Simulation summary

AuTaO4 (P21/c); r2SCAN; volume: 12.3 Å³ per atom